{"formula": "the reaction SiCl2F2* → SiCl2F* + F* on Co/Si-terminated CoSi2(110)", "xc": "harmonic transition-state theory on optB88-vdW//rev-vdW-DF2", "remark": "the same calculation in rev-vdW-DF2 missed its lab check on barriers; DFT didn't follow the whole path", "log10 of the forward rate constant in s⁻¹ at 200 °C": 2.3, "log10 of the forward rate constant in s⁻¹ at 300 °C": 4.0, "log10 of the forward rate constant in s⁻¹ at 400 °C": 5.1, "common logarithm of the rate constant of the back reaction in s⁻¹ per site, at 300 °C and unit coverages": -0.3, "log₁₀ of the surface reaction probability per collision from the gas phase at 300 °C": -8.6}
{"formula": "the reaction Rh(acac)(cod)* + O* → Rh(cyclo[CH2CH2CHCHCH2CHCHCH])(acac)* + OH* on Rh(100)", "case": "acac: acetylacetonate, cod: 1,5-cyclooctadiene", "xc": "harmonic transition-state theory on RPBE//rev-vdW-DF2", "common logarithm of the rate constant of the forward reaction in s⁻¹ per site, at 200 °C and unit coverages": 0.6, "common logarithm of the rate constant of the forward reaction in s⁻¹ per site, at 300 °C and unit coverages": 2.7, "common logarithm of the rate constant of the forward reaction in s⁻¹ per site, at 400 °C and unit coverages": 4.1, "common logarithm of the rate constant of the back reaction in s⁻¹ per site, at 300 °C and unit coverages": 2.5}
{"formula": "the reaction Ti(cyclo[CCHCHCHCH])(Cp)* → Ti(Cp)* + cyclo[CCHCHCHCH]* on Si/Ti-terminated C54-TiSi2(131) (axes a < b < c)", "xc": "harmonic transition-state theory on r2SCAN+rVV10//rev-vdW-DF2", "remark": "the same calculation in rev-vdW-DF2 missed its lab check on barriers; an adsorbate's ring lies on the surface, and has nearly left its metal; the saddle has no imaginary mode on a rigid slab", "log10 of the forward rate constant in s⁻¹ at 200 °C": 6.4, "log10 of the forward rate constant in s⁻¹ at 300 °C": 7.5, "log10 of the forward rate constant in s⁻¹ at 400 °C": 8.3}
{"formula": "the reaction Ir(hfac)(CO)* → Ir(hfac)* + CO* on Ir(100)", "case": "hfac: hexafluoroacetylacetonate", "xc": "harmonic transition-state theory on optB88-vdW//rev-vdW-DF2", "remark": "the same calculation in rev-vdW-DF2 missed its lab check on barriers; a bond is so stretched that an adsorbate may be little more than its pieces; the barrier may be far too high, as the path may not begin at the reactant's lowest pose", "log10 of the forward rate constant in s⁻¹ at 200 °C": 8.6, "log10 of the forward rate constant in s⁻¹ at 300 °C": 9.3, "log10 of the forward rate constant in s⁻¹ at 400 °C": 9.8}
{"formula": "reaction Ru(C2H5)Cp(CO)2* + O* → Ru(C2H5)(CO)2* + cyclo[CH(O)CHCHCHCH]* on Ru(10-11)", "xc": "harmonic transition-state theory on RPBE//rev-vdW-DF2", "remark": "the saddle is only one stage's, and another may be higher; the barrier may be far too high, as the path may not begin at the reactant's lowest pose; DFT didn't follow the whole path", "common logarithm of the rate constant of the forward reaction in s⁻¹ per site, at 200 °C and unit coverages": -3.2, "common logarithm of the rate constant of the forward reaction in s⁻¹ per site, at 300 °C and unit coverages": -0.4, "common logarithm of the rate constant of the forward reaction in s⁻¹ per site, at 400 °C and unit coverages": 1.6, "common logarithm of the rate constant of the back reaction in s⁻¹ per site, at 300 °C and unit coverages": -2.6}
{"formula": "dissociation of adsorbed SiF₂CH₃ into adsorbed SiFCH₃ and F on Pt(111)", "xc": "harmonic transition-state theory on optB88-vdW//rev-vdW-DF2", "remark": "the same calculation in rev-vdW-DF2 missed its lab check on barriers", "log10 of the forward rate constant in s⁻¹ at 200 °C": -4.9, "log10 of the forward rate constant in s⁻¹ at 300 °C": -1.8, "log10 of the forward rate constant in s⁻¹ at 400 °C": 0.3, "common logarithm of the rate constant of the back reaction in s⁻¹ per site, at 300 °C and unit coverages": 11.4}
{"formula": "the reaction CpH* → (Cp)* + H* on Si/Ti-terminated Ti5Si3(0001)", "xc": "harmonic transition-state theory on r2SCAN+rVV10//rev-vdW-DF2", "remark": "the same calculation in rev-vdW-DF2 missed its lab check on barriers; run without spin, with rev-vdW-DF2's change with spin added; the program warned about an electronic state", "log10 of the forward rate constant in s⁻¹ at 200 °C": 7.9, "log10 of the forward rate constant in s⁻¹ at 300 °C": 8.8, "log10 of the forward rate constant in s⁻¹ at 400 °C": 9.5, "common logarithm of the rate constant of the back reaction in s⁻¹ per site, at 300 °C and unit coverages": -4.3, "log₁₀ of the surface reaction probability per collision from the gas phase at 300 °C": 0.0}
{"formula": "the reaction Ni(iPr-amd)2* → Ni(CH3CH(CH2)NC(CH3)NCH(CH3)CH3)(iPr-amd)* + H* on Al/Ni-terminated NiAl(110) precovered with 1.8 CH3CH(CH2)CH3 per nm²", "case": "1.64 nm² cell, iPr-amd: N,N'-diisopropylacetamidinate", "xc": "harmonic transition-state theory on RPBE//rev-vdW-DF2", "remark": "may be too fast, as any rise to the separated fragments isn't counted; the reactant is unbound in this method, so this means little", "log10 of the forward rate constant in s⁻¹ at 200 °C": 1.7, "log10 of the forward rate constant in s⁻¹ at 300 °C": 3.7, "log10 of the forward rate constant in s⁻¹ at 400 °C": 5.1}
{"formula": "dissociation of adsorbed H₂O into adsorbed OH and H on Cl-precovered Mo(110) (8.9 Cl atoms per nm²)", "case": "surface cell area 1.12 nm²", "xc": "harmonic transition-state theory on r2SCAN+rVV10//rev-vdW-DF2", "remark": "the same calculation in rev-vdW-DF2 missed its lab check on clean surfaces' barriers; the barrier may be too high, as the path starts above the reactants' lowest state; the layer rearranges into a higher form than its reference, and a lower one may exist", "log10 of the forward rate constant in s⁻¹ at 200 °C": 1.7, "log10 of the forward rate constant in s⁻¹ at 300 °C": 3.1, "log10 of the forward rate constant in s⁻¹ at 400 °C": 4.1, "log10 γ (reaction probability per gas-phase collision with the surface, no blocking by the layer, 300 °C)": -8.6}
{"formula": "reaction Si₃H₈* → SiH₃SiH₂* + SiH₃* on Co/Si-terminated CoSi(100) precovered with 4.3 PF₃ per nm²", "case": "surface cell area 1.17 nm²", "xc": "harmonic transition-state theory on RPBE//rev-vdW-DF2", "remark": "only an estimate, as no saddle converged", "log10 of the forward rate constant in s⁻¹ at 200 °C": -4.8, "log10 of the forward rate constant in s⁻¹ at 300 °C": -1.7, "log10 of the forward rate constant in s⁻¹ at 400 °C": 0.4, "common logarithm of the rate constant of the back reaction in s⁻¹ per site, at 300 °C and unit coverages": 1.9, "log10 γ (reaction probability per gas-phase collision with the surface, no blocking by the layer, 300 °C)": -20.6}
{"formula": "reaction (Cp)* → cyclo[CCHCHCHCH]* + H* on Si-terminated PtSi(011) (axes b < a < c) precovered with 15.8 Si per nm²", "case": "surface cell area 1.58 nm²", "xc": "harmonic transition-state theory on r2SCAN+rVV10//rev-vdW-DF2", "remark": "the same calculation in rev-vdW-DF2 missed its lab check on clean surfaces' barriers; the surface itself rearranges; the layer rearranges into a higher form than its reference, and a lower one may exist; an adsorbed state may be short-lived; the search may have missed a lower arrangement of the layer", "log10 of the forward rate constant in s⁻¹ at 200 °C": 1.1, "log10 of the forward rate constant in s⁻¹ at 300 °C": 3.6, "log10 of the forward rate constant in s⁻¹ at 400 °C": 5.3}
{"formula": "the reaction Ni(CH2CHCH2)2* → Ni(CH2CHCH2)(CH2CCH2)* + H* on Ni-terminated δ-Ni2Si(100) (axes b < a < c) precovered with 2.9 CH2CHCH2 per nm²", "case": "1.05 nm² cell", "xc": "harmonic transition-state theory on rev-vdW-DF2", "remark": "this method missed its lab check on clean surfaces' barriers; the layer rearranges into a higher form than its reference, and a lower one may exist; may be too fast, as any rise to the separated fragments isn't counted", "log10 of the forward rate constant in s⁻¹ at 200 °C": 1.0, "log10 of the forward rate constant in s⁻¹ at 300 °C": 3.0, "log10 of the forward rate constant in s⁻¹ at 400 °C": 4.4, "log10 γ (reaction probability per gas-phase collision with the surface, no blocking by the layer, 300 °C)": -7.9}
{"formula": "surface reaction AlH₂(CH₂CHCH₂)_ads → AlH₂_ads + CH₂CHCH₂_ads on Ni₂Al₃(101̄1), Al termination", "xc": "harmonic transition-state theory on optB88-vdW//rev-vdW-DF2", "remark": "the same calculation in rev-vdW-DF2 missed its lab check on barriers; the barrier may be too low, as DFT didn't follow the whole path", "log10 of the forward rate constant in s⁻¹ at 200 °C": 10.0, "log10 of the forward rate constant in s⁻¹ at 300 °C": 10.5, "log10 of the forward rate constant in s⁻¹ at 400 °C": 10.9, "common logarithm of the rate constant of the back reaction in s⁻¹ per site, at 300 °C and unit coverages": 6.1, "log₁₀ of the surface reaction probability per collision from the gas phase at 300 °C": 0.0}
{"formula": "reaction Ru(Me-amd)2(CO)2* → Ru(Me-amd)2(CO)* + CO* on Al-terminated RuAl(100) precovered with 4.3 C2H5 per nm²", "case": "1.61 nm² cell, Me-amd: N,N'-dimethylacetamidinate", "xc": "harmonic transition-state theory on rev-vdW-DF2", "remark": "this method missed its lab check on clean surfaces' barriers; may be too fast, as any rise to the separated fragments isn't counted", "log10 of the forward rate constant in s⁻¹ at 200 °C": -11.6, "log10 of the forward rate constant in s⁻¹ at 300 °C": -8.2, "log10 of the forward rate constant in s⁻¹ at 400 °C": -5.8, "log10 γ (reaction probability per gas-phase collision with the surface, no blocking by the layer, 300 °C)": -20.7}
{"formula": "reaction Si₂H₆* → SiH₃SiH₂* + H* on Si-terminated NiSi₂(111) precovered with 5.2 CH₂CHCH₂ per nm²", "case": "surface cell area 1.15 nm²", "xc": "harmonic transition-state theory on optB88-vdW//rev-vdW-DF2", "remark": "the same calculation in rev-vdW-DF2 missed its lab check on clean surfaces' barriers; the surface itself rearranges; the layer rearranges into a lower form than its reference; the layer has a lower arrangement that the search missed; counts from the reactant's rearranged layer; the search may have missed a lower arrangement of the layer", "log10 of the forward rate constant in s⁻¹ at 200 °C": -4.4, "log10 of the forward rate constant in s⁻¹ at 300 °C": -1.4, "log10 of the forward rate constant in s⁻¹ at 400 °C": 0.7}
{"formula": "TaSi₂(101̄2) surface reaction TaF₅* → TaF₄* + F* (Si-terminated slab, 15.7 at./nm² of preadsorbed Si)", "case": "surface cell area 1.53 nm²", "xc": "harmonic transition-state theory on optB88-vdW//rev-vdW-DF2", "remark": "the same calculation in rev-vdW-DF2 missed its lab check on clean surfaces' barriers; the surface itself rearranges; the layer rearranges into a lower form than its reference; an adsorbed state may be short-lived; the layer has a lower arrangement that the search missed; the layer is metastable", "log10 of the forward rate constant in s⁻¹ at 200 °C": 12.8, "log10 of the forward rate constant in s⁻¹ at 300 °C": 12.7, "log10 of the forward rate constant in s⁻¹ at 400 °C": 12.7}
{"formula": "reaction Ta(N(CH3)2)5* → Ta(N(CH3)2)4* + N(CH3)2* on N-terminated ε-TaN(10-11)", "xc": "harmonic transition-state theory on r2SCAN+rVV10//rev-vdW-DF2", "remark": "the same calculation in rev-vdW-DF2 missed its lab check on barriers", "log10 of the forward rate constant in s⁻¹ at 200 °C": 10.4, "log10 of the forward rate constant in s⁻¹ at 300 °C": 10.9, "log10 of the forward rate constant in s⁻¹ at 400 °C": 11.3, "common logarithm of the rate constant of the back reaction in s⁻¹ per site, at 300 °C and unit coverages": -12.0}
{"formula": "the reaction Cu(acac)2* → Cu(acac)* + acac* on Al-terminated θ-CuAl2(001) precovered with 1.6 CH3CH(CH2)CH3 per nm²", "case": "1.83 nm² cell, acac: acetylacetonate", "xc": "harmonic transition-state theory on optB88-vdW//rev-vdW-DF2", "remark": "the same calculation in rev-vdW-DF2 missed its lab check on clean surfaces' barriers; the surface itself rearranges; a bond is so stretched that an adsorbate may be little more than its pieces; the layer rearranges into a lower form than its reference; an adsorbed state may be short-lived; it may split as it lands; counts from the reactant's rearranged layer; may be too fast, as any rise to the separated fragments isn't counted", "log10 of the forward rate constant in s⁻¹ at 200 °C": 12.0, "log10 of the forward rate constant in s⁻¹ at 300 °C": 12.1, "log10 of the forward rate constant in s⁻¹ at 400 °C": 12.2}
{"formula": "reaction Al(N(CH3)2)2(CH3)* → Al(N(CH3)2)(CH3)* + N(CH3)2* on Al-terminated D023-ZrAl3(110)", "xc": "harmonic transition-state theory on RPBE//rev-vdW-DF2", "log10 of the forward rate constant in s⁻¹ at 200 °C": 7.7, "log10 of the forward rate constant in s⁻¹ at 300 °C": 8.7, "log10 of the forward rate constant in s⁻¹ at 400 °C": 9.4, "common logarithm of the rate constant of the back reaction in s⁻¹ per site, at 300 °C and unit coverages": 2.7, "log₁₀ of the surface reaction probability per collision from the gas phase at 300 °C": -0.9}
{"formula": "reaction CHCCHC* → 2 CHC* on Ni/Si-terminated NiSi(010) (axes b < a < c)", "xc": "harmonic transition-state theory on r2SCAN+rVV10//rev-vdW-DF2", "remark": "the same calculation in rev-vdW-DF2 missed its lab check on barriers; the surface itself rearranges", "log10 of the forward rate constant in s⁻¹ at 200 °C": -0.4, "log10 of the forward rate constant in s⁻¹ at 300 °C": 2.2, "log10 of the forward rate constant in s⁻¹ at 400 °C": 3.9, "common logarithm of the rate constant of the back reaction in s⁻¹ per site, at 300 °C and unit coverages": 4.4}
{"formula": "the reaction CH3NC(CH2)N* → CH2CN* + CH3N* on Al/Cu-terminated η2-CuAl(001) (axes b < c < a)", "xc": "harmonic transition-state theory on rev-vdW-DF2", "remark": "this method missed its lab check on barriers; the barrier may be too low, as DFT didn't follow the whole path", "log10 of the forward rate constant in s⁻¹ at 200 °C": -1.7, "log10 of the forward rate constant in s⁻¹ at 300 °C": 1.1, "log10 of the forward rate constant in s⁻¹ at 400 °C": 3.0, "common logarithm of the rate constant of the back reaction in s⁻¹ per site, at 300 °C and unit coverages": 3.8}
{"formula": "TaCl₅* → TaCl₄* + Cl* on Al-terminated Al₃Ta(110) with 7.2 Cl nm⁻² preadsorbed", "case": "surface cell area 1.4 nm²", "xc": "harmonic transition-state theory on RPBE//rev-vdW-DF2", "remark": "the surface itself rearranges; the layer rearranges into a lower form than its reference; the barrier may be far too high, as the path may not begin at the reactant's lowest pose; counts from the reactant's rearranged layer; may include a further rebuilding of the surface; DFT didn't follow the whole path; may be too fast, as any rise to the separated fragments isn't counted; the reactant is unbound in this method, so this means little", "log10 of the forward rate constant in s⁻¹ at 200 °C": -12.4, "log10 of the forward rate constant in s⁻¹ at 300 °C": -8.1, "log10 of the forward rate constant in s⁻¹ at 400 °C": -5.1}
{"formula": "RuCl₄* → RuCl₃* + Cl* on a RuSi(110) slab (CsCl type, Ru/Si-terminated) with a preadsorbed Si coverage of 14.4 nm⁻²", "case": "surface cell area 0.97 nm²", "xc": "harmonic transition-state theory on r2SCAN+rVV10//rev-vdW-DF2", "remark": "the same calculation in rev-vdW-DF2 missed its lab check on clean surfaces' barriers; no saddle was found on the path; may be bound too weakly, as this method favours another spin; further bonds break past the saddle", "log10 of the forward rate constant in s⁻¹ at 200 °C": -16.0, "log10 of the forward rate constant in s⁻¹ at 300 °C": -10.6, "log10 of the forward rate constant in s⁻¹ at 400 °C": -6.8, "log₁₀ of the surface reaction probability per collision from the gas phase at 300 °C": 0.0}
{"formula": "Si₃H₈(a) → SiH₃SiHSiH₃(a) + H(a) on Si-terminated t-WSi₂(112) predosed to a coverage of 6.4 Br atoms/nm²", "case": "surface cell area 1.24 nm²", "xc": "harmonic transition-state theory on RPBE//rev-vdW-DF2", "remark": "the surface itself rearranges; the layer has a lower arrangement that the search missed; the layer rearranges into a higher form than its reference, and a lower one may exist; the reactant is unbound in this method, so this means little", "log10 of the forward rate constant in s⁻¹ at 200 °C": -9.7, "log10 of the forward rate constant in s⁻¹ at 300 °C": -6.0, "log10 of the forward rate constant in s⁻¹ at 400 °C": -3.5}
{"formula": "reaction SiHCl₃* → SiCl₃* + H* on Si-terminated NbSi₂(101̄2) precovered with 7.8 CH₃ per nm²", "case": "surface cell area 1.53 nm²", "xc": "harmonic transition-state theory on rev-vdW-DF2", "remark": "this method missed its lab check on clean surfaces' barriers; the surface itself rearranges; the layer rearranges into a higher form than its reference, and a lower one may exist; may include a further rebuilding of the surface; the saddle is mainly another motion than the bond's breaking; may be too fast, as any rise to the separated fragments isn't counted", "log10 of the forward rate constant in s⁻¹ at 200 °C": 0.4, "log10 of the forward rate constant in s⁻¹ at 300 °C": 2.4, "log10 of the forward rate constant in s⁻¹ at 400 °C": 3.8, "log10 γ (reaction probability per gas-phase collision with the surface, no blocking by the layer, 300 °C)": -11.1}
{"formula": "the reaction Si3H8* → SiH3SiHSiH3* + H* on Si-terminated Mo3Si(110) precovered with 5.9 I per nm²", "case": "1.35 nm² cell", "xc": "harmonic transition-state theory on rev-vdW-DF2", "remark": "this method missed its lab check on clean surfaces' barriers; it may split as it lands; the layer rearranges into a higher form than its reference, and a lower one may exist", "log10 of the forward rate constant in s⁻¹ at 200 °C": -0.5, "log10 of the forward rate constant in s⁻¹ at 300 °C": 1.3, "log10 of the forward rate constant in s⁻¹ at 400 °C": 2.6}
{"formula": "bond scission in Ti(CH₃)Cl₃* to give TiCl₃* and CH₃* on Al-terminated Al₃Ti(110) with a pre-existing H adlayer of 17.1 atoms per nm²", "case": "surface cell area 1.4 nm²", "xc": "harmonic transition-state theory on optB88-vdW//rev-vdW-DF2", "remark": "the same calculation in rev-vdW-DF2 missed its lab check on clean surfaces' barriers; the saddle has no imaginary mode on a rigid slab; the layer rearranges into a higher form than its reference, and a lower one may exist; the search may have missed a lower arrangement of the layer; may be too fast, as any rise to the separated fragments isn't counted", "log10 of the forward rate constant in s⁻¹ at 200 °C": 10.0, "log10 of the forward rate constant in s⁻¹ at 300 °C": 10.4, "log10 of the forward rate constant in s⁻¹ at 400 °C": 10.6}
{"formula": "reaction TiCpCl3* → TiCl3* + (Cp)* on Al-terminated γ-TiAl(110) precovered with 5.8 C2H5 per nm²", "case": "surface cell area 1.37 nm²", "xc": "harmonic transition-state theory on RPBE//rev-vdW-DF2", "remark": "the surface itself rearranges; the layer rearranges into a higher form than its reference, and a lower one may exist; may include a further rebuilding of the surface; only an estimate, as no saddle converged; may be too fast, as any rise to the separated fragments isn't counted; the reactant is unbound in this method, so this means little", "log10 of the forward rate constant in s⁻¹ at 200 °C": -45.4, "log10 of the forward rate constant in s⁻¹ at 300 °C": -35.3, "log10 of the forward rate constant in s⁻¹ at 400 °C": -28.2}
{"formula": "reaction of adsorbed RhCl(CO)₂ with adsorbed hydrogen to form adsorbed Rh(CO)₂ and adsorbed HCl on Al/Rh-terminated RhAl(110) carrying 11.9 preadsorbed H atoms per nm²", "case": "surface cell area 1.01 nm²", "xc": "harmonic transition-state theory on optB88-vdW//rev-vdW-DF2", "remark": "the same calculation in rev-vdW-DF2 missed its lab check on clean surfaces' barriers; may be too fast, as any rise to the separated fragments isn't counted", "common logarithm of the rate constant of the forward reaction in s⁻¹ per site, at 200 °C and unit coverages": 0.6, "common logarithm of the rate constant of the forward reaction in s⁻¹ per site, at 300 °C and unit coverages": 2.9, "common logarithm of the rate constant of the forward reaction in s⁻¹ per site, at 400 °C and unit coverages": 4.6}
{"formula": "reaction Hf(CH3O)(MeCp)2(CH3)(NH)* → Hf(CH3O)(MeCp)2(CH3)* + NH* on Hf/N-terminated HfN(100)", "xc": "harmonic transition-state theory on rev-vdW-DF2", "remark": "this method missed its lab check on barriers", "log10 of the forward rate constant in s⁻¹ at 200 °C": -4.9, "log10 of the forward rate constant in s⁻¹ at 300 °C": -1.9, "log10 of the forward rate constant in s⁻¹ at 400 °C": 0.2, "common logarithm of the rate constant of the back reaction in s⁻¹ per site, at 300 °C and unit coverages": -0.6}
{"formula": "SiCl₂F* → SiCl₂* + F* step on ZrSi₂(021) with Si termination and axes c < a < b", "xc": "harmonic transition-state theory on RPBE//rev-vdW-DF2", "log10 of the forward rate constant in s⁻¹ at 200 °C": 0.2, "log10 of the forward rate constant in s⁻¹ at 300 °C": 2.3, "log10 of the forward rate constant in s⁻¹ at 400 °C": 3.8, "common logarithm of the rate constant of the back reaction in s⁻¹ per site, at 300 °C and unit coverages": 1.3}
{"formula": "reaction Mo(NH3)Cp2* → Mo(NH2)Cp2* + H* on Mo/N-terminated β-Mo2N(001)", "xc": "harmonic transition-state theory on rev-vdW-DF2", "remark": "this method missed its lab check on barriers; an adsorbate's ring lies on the surface, and has nearly left its metal", "log10 of the forward rate constant in s⁻¹ at 200 °C": 5.9, "log10 of the forward rate constant in s⁻¹ at 300 °C": 6.9, "log10 of the forward rate constant in s⁻¹ at 400 °C": 7.7, "common logarithm of the rate constant of the back reaction in s⁻¹ per site, at 300 °C and unit coverages": 0.9}